{"formula": "double perovskite YBa2SbO6", "xc": "r2SCAN", "remark": "without LO-TO splitting", "top zone-centre optical mode [cm-1]": 768}